* otherwise Cl-passivated Ge(001)-2×1 surface, reaction CH3* + H* → CH4(g) (recombinative desorption) at the two atoms of one dimer (Ge-CH3 and Sn-H), cell cross-section 2.56 nm² parallel to the surface: transition-state theory on HSE06-D3(BJ)//r2SCAN+rVV10 with a ωB97M-V cluster correction (remark: r2SCAN+rVV10 missed its lab check on barriers; the surface rearranged as it relaxed) log₁₀ of the first-order rate constant for barrier crossing at 300 °C, in s⁻¹ -5.6, log₁₀ of the first-order rate constant for barrier crossing at 400 °C, in s⁻¹ -2.7, log₁₀ of the first-order rate constant for barrier crossing at 500 °C, in s⁻¹ -0.7
* diamond (Fd-3m) with 0.781% of the C atoms replaced by Ga (1.4×10²¹ cm⁻³), periodic dopants in the neutral charge state, lattice vectors of the r2SCAN-relaxed undoped host, spin-orbit effects omitted: LAK on r2SCAN geometries (remark: not checked against measurements; its carriers are neither clearly free nor bound; the valence band edge is ill-defined) computed center of gravity of the majority-spin in-gap impurity band relative to the valence-band maximum 0.22 eV, computed E_min − E_VBM for the majority-spin impurity band in the gap 0.03 eV, computed top of the spin-up (majority) in-gap impurity band, referenced to the valence band top 0.50 eV, electron filling of the in-gap majority-spin dopant band 95 %, projection of the spin-up (majority) in-gap impurity band onto the Ga atom 19 %, contribution of the atoms neighboring Ga to the majority-spin in-gap impurity band 28 %
* molybdenum mononitride [Pnma], iridium interstitial defect (Irᵢ): DFT (r2SCAN) (remark: not checked against measurements; the perfect host can distort, which makes this less sure) E_sol(Ir) vs. bulk Ir 8.50 eV
* α-quartz SiO₂(101̄0) (7.6 vicinal silanols nm⁻²), band of the O-H stretch of hydrogen-bonded OH bonded to Si (the higher in wavenumber of 2 such; one mode per cell) at the reacting site after the step O-H* + HfCl4 → O-HfCl3* + HCl, cell covering 1.3 square nanometres: DFT (PBEsol) (remark: such values missed their lab check in r2SCAN+rVV10; the product may have lower forms) harmonic frequency 3325 cm^-1
* monoclinic HfO₂(1̄11) fluorinated to 18.3 F atoms/nm², C atom (bonded to 3 H and N; one of 8 alike) of intact adsorbed Hf(NMe2)4, surface coverage 0.76 nm⁻²: PBEsol ΔSCF on r2SCAN+rVV10 geometries (remark: not checked against measurements; the surface is metastable, as it has a lower form; a bond of the surface opens) core-level shift of C 1s, referenced to C bonded to 3 H and N in isolated Hf(NMe2)4, mean of 8 such atoms 1.29 eV
* H-terminated 4H-SiC(0001) (one H per surface Si atom), etch step (*C)3Si• + CF4(g) → (*C)3SiF + CF3(g) (the dangling bond taking F from CF4), computational cell spanning 0.98 nm² in the surface plane: r2SCAN+rVV10 (remark: on the hexagonally stacked one of this polytype's two terraces; charges from the smooth valence density) Bader charge QB (reacting Si, TS) 2.44 e, Bader charge QB (reacting C, TS) 2.30 e, Bader charge QB (reacting F, TS) -0.64 e
* wurtzite gallium mononitride [P6₃mc], boron-oxygen pair (B_Ga–O_N), charge +1, Cs symmetry, local vibrational mode: the 3rd highest of 10, mostly of atoms other than the defect's B and O: PBEsol at r2SCAN's lattice harmonic vibrational frequency 785 cm^-1
* Y,P-codoped polar orthorhombic Hf₀.₅Zr₀.₅O₂ (Pca2₁) with 6.25% Y and 6.25% P on the cation sites, no applied stress, one SQS realization with cell contents Hf₁₄Zr₁₄Y₂P₂O₆₄: DFT-LDA (remark: not checked against measurements) computed band gap (counting any defect levels) 3.83 eV
* a-Ga-Zn-O (cation ratio Ga:Zn = 1:1), O atom (bonded to 2 Ga and 1 Zn at 1.83 to 1.95 Å) (the lower in coupling of 2 such), undefected host, quenched structure no. 3: r2SCAN with semicore states (remark: such values missed their lab check; a learned potential made the glass) ¹⁷O quadrupole coupling C_Q (eQV_zz/h) 4.00 MHz
* α-aluminum(III) oxide, germanium-nitrogen pair (Ge_Al–N_O), ground-state structure at each charge state q: DD-r2SCAN (remark: the supercell may bias an open shell's anisotropy; not checked against measurements) lowest of the three principal elastic dipole components, charge +1, Fermi level pinned to the VBM (positive = lattice dilation) 1.8 eV, elastic dipole tensor, middle principal component, q = +1, EF at VBM, positive if the defect expands the lattice 5.2 eV, maximum principal elastic dipole, charge +1, EF − E_VBM = 0 (positive for expansion) 11.4 eV
* a-Ga-Zn-O (cation ratio Ga:Zn = 5:1), O atom (bonded to 3 Ga at 1.88 to 1.94 Å), undefected host, quenched structure no. 3: r2SCAN with semicore states (remark: such values missed their lab check; a learned potential made the glass) ¹⁷O quadrupole coupling C_Q (eQV_zz/h) 5.51 MHz
* hafnium(IV) silicate [I4₁/amd], copper substitutional on hafnium (Cu_Hf), charge 0, spin 3/2, about Cs symmetry, nucleus: O with 1 Si at 1.62 Å, 1 Cu at 2.18 Å and 1 Hf at 2.21 Å, 2.18 Å from the atom with the most spin, mean of 2 alike: r2SCAN on HSE06 geometries (remark: a lower, rearranged state exists; the ground state is unsure) ¹⁷O quadrupolar coupling constant CQ 3.65 MHz, Voronoi spin population of the atom 0.084 electrons
* TaI₅ adsorbed on the Si-terminated (101̄2) face of TaSi₂ after preadsorption of 3.9 N(CH₃)₂ species per nm², 1.53 nm² of surface per periodic cell: rev-vdW-DF2 (remark: a rough estimate, and no saddle) penetration barrier through the adlayer, relative to the gas-phase molecule 1.43 eV
* the aqueous oxidation of the Si-Ge bond of SiH2(GeH3)-GeH3 (a cluster model of SiGe) by Cl2, 3 further explicit waters, etchant at 1 mol/L, one-step oxidation: ωB97M-V/SMD//B3LYP-D4 (remark: this method missed its lab check) ΔE_elec of the reactant complex vs. separated reactants -24.2 kJ mol⁻¹, electronic energy of the transition state relative to the separated reactants (Si-Cl forms, Ge-Cl forms, Si-Ge breaks and Cl-Cl breaks) 50.0 kJ/mol, electronic energy change from the isolated reactants to the product complex -384.5 kJ mol⁻¹
* amorphous In-Ga-Zn-O (In:Ga:Zn = 5:1:6), In atom (with a share of the trapped electrons; neighbours O at 2.18, 2.18, 2.20, 2.20 and 2.47 Å; nearest metal In at 2.89 Å; 1.91 Å from the defect) at an O vacancy (charge 0; the missing O was bonded to 2 In and 2 Zn; nearest metals In at 1.6 Å, In at 1.9 Å, Zn at 2.3 Å, Zn at 2.7 Å and Zn at 2.9 Å): DFT (r2SCAN) (remark: a learned potential made the glass) s-electron gain inside the atomic sphere vs. the same atom with no defect 0.05
* bare Mo(110) surface, band of the Mo-O stretch of O bonded to C and three Mo (the higher in wavenumber of 2 such; one mode per cell) at the reacting site before the step OMe* → H2C=O* + H* (earlier: OMe is adsorbed alone), cell covering 1.1 square nanometres: DFT (PBEsol) (remark: such values missed their lab check in r2SCAN+rVV10) harmonic frequency 388 cm^-1
* F loss from CH₃F* to give CH₃* and F* on the Si-terminated (210) facet of HfSi (axis convention b < c < a): RPBE//rev-vdW-DF2 (remark: a structure isn't fully relaxed) reaction barrier measured from the adsorbed reactant 0.51 eV, ETS − E(gas-phase reactant) 0.34 eV
* gaseous Ir(EtCp)(SiH3)2(CO): ωB97X-D3(BJ) electric dipole moment 5.02 D
* m-zirconium(IV) oxide, chlorine-lanthanum pair (Cl_O–La_Zr), charge -1, spin 1/2, on the O site with 3 Zr at a mean 2.09 Å, about C1 symmetry, nucleus: La with 6 O at 2.24 to 2.47 Å and 1 Cl at 2.78 Å, part of the defect, 3.66 Å from the atom with the most spin: hybrid DFT (HSE06) (remark: hardly checked against measurements for such a metal; the isotropic part lacks core polarization) ¹³⁹La isotropic hyperfine coupling constant -2.59 MHz, anisotropic HF constant b of ¹³⁹La (defined by A∥ = a + 2b) 0.65 MHz
* Zn4SeS3 [P-43m], Pd on Zn's site, an ordered alloy: hybrid DFT (HSE06) (remark: a charge may not be stable) minimum stable charge state -2 e
* InAl3As4 [P-43m], C on Al's site, an ordered alloy, in the growth that favours it most, with chemical potentials relative to the elements of 0 eV for C and -1.25 eV for Al: r2SCAN with HSE06 band edges (remark: not checked against measurements) formation energy at the VBM for charge state +1 3.36 eV, formation energy at the VBM for charge state 0 4.61 eV, formation energy at the VBM for charge state -1 6.19 eV, formation energy at the VBM for charge state -2 8.22 eV, formation energy with the Fermi level at midgap 4.44 eV
* h-BN-like GaN with 4.17% Cr substitution on the cation sublattice, layers constrained to be planar, no applied stress, one SQS realization with cell contents Ga₄₆Cr₂N₄₈: DFT (PBEsol) (remark: not checked against measurements) unit-cell parameter a 3.316 Å, c lattice parameter 4.686 Å
* the gas-phase reaction Hf(MeCp)2(CH3)2 + SiF(OH)(OSiH3)2 → Hf(OSiF(OSiH3)2)(MeCp)2(CH3) + CH4, second reactant: a molecular model of a silanol beside a fluoride; surface modeled: silica: ωB97X-D3(BJ) second reactant's reacting H–O bond length 0.96 Å, Mayer bond order in reactant 2 of the H–O bond involved in the reaction 0.93
* BH2 adsorbed on Rh(111) precovered with 2.5 Me-amd per nm², 1.57 nm² cell, Me-amd: N,N'-dimethylacetamidinate: RPBE//rev-vdW-DF2 (remark: the same calculation in rev-vdW-DF2 missed its lab check on clean surfaces; the clean surface's cell may differ in width) E_ads − E_ads(clean surface), positive if weaker 0.12 eV
* F–H bond cleavage in adsorbed HF, leaving F* and H*, on CoSi₂(110) with mixed Co/Si termination: optB88-vdW//rev-vdW-DF2 (remark: not checked against measurements) energy change of the surface reaction, each species adsorbed on its own -1.27 eV
* zinc-blende boron nitride, interstitial antimony (Sbᵢ) diffusion, path: the lowest for long-range travel, charge +3: hybrid DFT (HSE06) (remark: depends on the cell's size; a rival form or path lies close; not checked against measurements) ΔP_min, lowest principal value of the transition-state elastic dipole tensor less the orientational average of the ground-state one (P > 0 for expansion) -10.6 eV, middle eigenvalue of ΔP = P_saddle − ⟨P_ground state⟩, with ⟨ ⟩ the average over orientations (positive for lattice expansion) 8.8 eV, maximum eigenvalue of the elastic dipole difference P_saddle − ⟨Pgs⟩, with ⟨ ⟩ the average over orientations (positive = expansive) 48.5 eV
* amorphous Zn2SiO4, reaction Si-O + H2 → Si-H + H-O of one molecule with one Si-O bond, at one 1.65 Å bond picked for a low product, with the attacked Si bonded to 4 O, and the leaving O to 1 Si and 2 Zn at angles of 91° and 111° to the bond: PBE0-D3(BJ) on r2SCAN+rVV10 geometries (remark: a learned potential made the glass) computed Eg (Γ point, unreacted cell without the molecule) 4.85 eV, computed band gap Eg of the simulation cell (Γ point, pre-reactive complex) 4.91 eV
* reaction Ir(EtCp)(cod)* → Ir(EtCp)* + cod* on Ir(111) precovered with 1.2 (EtCp) per nm², 1.61 nm² cell, cod: 1,5-cyclooctadiene: r2SCAN+rVV10//rev-vdW-DF2 (remark: the same calculation in rev-vdW-DF2 missed its lab check on clean surfaces' barriers; a lower path, on which other bonds change too, may exist; DFT didn't follow the whole path) reaction barrier measured from the adsorbed reactant 2.14 eV, ETS − E(gas-phase reactant) 0.51 eV
* MoP [P-6m2], free-standing 1.66 nm diameter [10-10] nanowire, 84 atoms per repeat, as Mo42P42: DFT (r2SCAN) (remark: this method missed its lab check on elements' work functions; magnetic here, unlike the bulk, perhaps spuriously) electron work function 4.37 eV
* pristine Ti(0001), ordered monolayer of the amine C4H11N (R-NH2 → RNH2*, R = butyl), 3.85 molecules/nm², 2 per cell: rev-vdW-DF2 (remark: this kind of calculation missed its lab check; r2SCAN+rVV10's magnetism here may be an artefact; such changes were mostly too negative; without spin, though the layer may be magnetic) change in work function after coating (Δφ) -2.42 eV
* HfO₂/SiO₂ bilayer on (001)-oriented Si₀.₇₅Ge₀.₂₅ epitaxially strained to the Si lattice, O atom (bonded to 2 Si at 1.65 to 1.66 Å with an angle of 144°; 5.8 Å from the defect's centre; 0.1 Å into the Si0.75Ge0.25 from the Si0.75Ge0.25/SiO2 interface at the channel's upper face) at interstitial H (charge 0; spin moment 1 μB; 1.4 Å into the amorphous SiO2 from the Si0.75Ge0.25/SiO2 interface at the channel's upper face) in a stack: PBEsol ΔSCF on HSE06 geometries (remark: atoms' shifts narrowly missed their lab check; one small model of the interface; the alloy is an ordered stand-in; the mean of any spin-split line; includes this model's interface dipole) O 1s CLS vs. the average BE in the interior of the defect-free a-SiO₂ layer atop the channel -1.03 eV
* amorphous In-Ga-Zn-O (In:Ga:Zn = 4:1:1), O atom (neighbours Ga at 1.86 Å (which has 4 O), Zn at 1.96 Å (4 O), In at 2.07 Å (5 O)), undefected host, quenched structure no. 7: HSE06 ΔSCF on r2SCAN geometries (remark: not checked against measurements; a learned potential made the glass) core-electron binding energy shift ΔCEBE of O 1s from the O mean in the defect-free film 0.36 eV